r2SCAN+rVV10 on rev-vdW-DF2 geometries gives an ordered monolayer of the carboxylic acid C13H26O2 (R-COOH → RCOO* + ½ H2, R = dodecyl) on bare Mo(110) (4.09 molecules per nm², 2 per cell) (remark: not checked against measurements; a carboxylate has bent over, and binds through its carbon too) a reaction energy per molecule relative to the uncoated surface and gas-phase molecules (negative = favorable) of -3.41 eV.
r2SCAN ΔSCF gives a Zn atom (neighbours O at 1.90, 1.92 and 1.93 Å; H at 1.79 Å; nearest metal In at 2.94 Å; 1.79 Å from the defect) at interstitial H (charge -1; as H on metal; nearest metals Zn at 1.8 Å, In at 1.9 Å, In at 2.8 Å, Ga at 2.8 Å and In at 3.1 Å) in a-InGaZnO₄ (low density, 5.24 g/cc) (remark: not checked against measurements; a learned potential made the glass; usually not the lowest form at this charge; without the cell's charged background, about 0.2 eV higher per unit of positive charge) a XPS chemical shift ΔE_b of the Zn 2p level relative to its mean in the defect-free film of -0.32 eV.
r2SCAN+rVV10 gives benzene adsorbed on bare α-MoO3(010) (coverage 0.77 per nm², intact) a min. nonbonded d(C···O), C in adsorbate, O in surface of 3.10 angstrom.
PBEsol + Landauer transport predicts that the asymmetric 21.8° grain boundary (1 -5 3)/(1 -17 5) (Σ21) in CsCl-type IrAl (remark: the same calculation in r2SCAN missed its lab check on pure metals' clean boundaries; may not be converged) has a specific resistance of 5.77 fΩ m², an electron reflection coefficient R (mean), (1 -5 3) side incidence of 65.2 %, an electron reflection coefficient R (mean), (1 -17 5) side incidence of 65.9 % and a G/A (Landauer) of 0.1135 ×10¹⁵ S/m².